Compound, Space group, System, Functional, Remark, Result, measured
InGaAs2, P-4m2, lattice parameters set to InGaSb2 values, PET-OMat-S (machine-learned potential), -, C44 23.94 GPa; Voigt-Reuss-Hill Poisson ratio ν_VRH 0.016; longitudinal sound speed in the polycrystalline material 3.242 km/s; shear sound speed (polycrystalline) 2.274 km/s; Debye temperature from elastic wave velocities 228.6 K, -
FeMo2, P-3m1, P-3m1 order with 42% unlike pairs, PBEsol, -, atomic volume 14.0 Å^3/atom, -
InGaSe2, -, "sheet, +2.4% biaxial strain in its plane", PBEsol, -, total energy per atom referenced to zero strain 8.230 meV atom⁻¹; mean in-plane 2D stress (positive = tensile) 1.698 N/m, -
Co2Pd4Ge2Si, Pm, lattice parameters set to Pt2Pd4Ge2Si values, PBE, -, DOS near EF (about ±0.2 eV) 0.663 states/eV per atom; spin polarization ratio near the Fermi energy -57.35 %; largest local magnetic moment (spin contribution) 1.300 Bohr magnetons, -
NaLiTaNbO6, C2, -, WC, -, calculated Eg^dir 3.902 eV, -
hafnium titanate (HfTiO4), I-4m2, strained +0.75% in shear between [110] and [001], PBE, "doubtful: the cells may differ in a second way, such as a distortion that only some of them made, so their differences needn't come from the stated change", "min. optical phonon freq. at Γ (imag. as negative) 89.07 cm^-1; relative permittivity εr (electronic contribution, averaged over directions) 5.118; polarization-averaged long-wavelength refractive index 2.262", "HfTiO4 (orthorhombic, Pbcn): refractive index = 2.2 (film, at 550 nm, annealed, XPS Hf:Ti 0.38:0.62)"
SnGeSc4Se4Te4, -, two-dimensional structure, PBE, doubtful, CBM depth below vacuum 4.75 eV, -
CoCuAl, P3m1, -, SevenNet-0 (machine-learned potential), -, GH 53.92 GPa; VRH Young's modulus 144.2 GPa; C11 226.1 GPa; C12 113.8 GPa; C13 92.05 GPa; C33 280.4 GPa, -